Ordered In-for-Cu substitution (1 per 16 Cu sites) in Cu (space group Fm-3m, No. 225) (charge-neutral Cu15In supercell (Im-3m) under uniaxial tensile stress along [110]) was studied in DFT-r2SCAN, where its separation of the neighboring copper atoms pulled apart most under tensile loading to 0% strain equals 2.507 angstrom, its separation of the neighboring copper atoms pulled apart most under tensile loading to 1% strain equals 2.539 angstrom, its separation of the neighboring copper atoms pulled apart most under tensile loading to 2.5% strain equals 2.586 angstrom, its separation of the neighboring copper atoms pulled apart most under tensile loading to 5% strain equals 2.670 angstrom, its separation of the neighboring copper atoms pulled apart most under tensile loading to 6.2% strain equals 2.713 angstrom and its separation of the neighboring copper atoms pulled apart most under tensile loading to 7.5% strain equals 2.759 angstrom.